Calculated properties

r²SCAN run on CaPtAs in P-6m2, hexagonal finished: formation energy = -1.1 eV/atom
r2SCAN+rVV10 run on BaPaZnP3 in P21/m, monoclinic finished: formation energy = -1.1 eV/atom
r²SCAN run on RaMgPb in P4/nmm, tetragonal finished: formation energy = -0.6 eV/atom
r²SCAN run on RbK2ZnH5 in I4/mcm, tetragonal finished: formation energy = -0.3 eV/atom
r2SCAN+U run on PbNiSi2O6 in C2/c, monoclinic finished: formation energy = -2.4 eV/atom
r2SCAN+rVV10 run on cubic antiperovskite Ba3BiN finished: formation energy = -1.0 eV/atom
r²SCAN run on Pd6InAl in P4/mmm, tetragonal finished: formation energy = -0.5 eV/atom
r2SCAN+rVV10 run on K4Na2BiAs in P-6m2 finished: formation energy = -0.5 eV/atom
r²SCAN run on Er2FeGa8 in P4/mmm, tetragonal finished: formation energy = -0.4 eV/atom
r2SCAN+rVV10 run on K2CuCrS4 in Fddd, orthorhombic finished: formation energy = -1.0 eV/atom
r²SCAN run on Y2AuZn4Ga3 in P-4m2, tetragonal finished: formation energy = -0.5 eV/atom
r2SCAN+U run on CrTiF5 in C2/m, monoclinic finished: formation energy = -3.2 eV/atom
r²SCAN run on La11Ni4Ag9 in Cmmm, orthorhombic finished: formation energy = -0.3 eV/atom
r2SCAN+rVV10 run on Sr3GeS4 in Pmmm, orthorhombic finished: formation energy = -1.8 eV/atom
r²SCAN run on CrCoSi2 in P21, monoclinic finished: formation energy = -0.3 eV/atom
r²SCAN run on MnFePtGa in Imm2, orthorhombic finished: formation energy = -0.4 eV/atom